At the MACE-MPA-0 (machine-learned potential) level, MnP-type PdSi(1 0 0) surface in Pnma (16.6 Å film) shows a γ_surf of 1.49 J m-2.

At the HSEsol level, the (111) surface of cubic SrF2 in Fm-3m (16.6 Å film) shows a calculated direct band gap of 8.412 eV.

At the BLYP level, the (010) surface of ZrO2 in Pnma (8.0 Å film) shows an electron affinity (EA) of 2.54 eV. When ZrO2 (phase not stated) is measured, the electron affinity is 2.07 eV.

At the PBE+D3(BJ) level, α-Ga2O3(0001) surface (6.8 Å film) shows an electron affinity (EA) of 4.21 eV. In experiments on Ga2O3 (β), the electron affinity is 4 eV (bulk).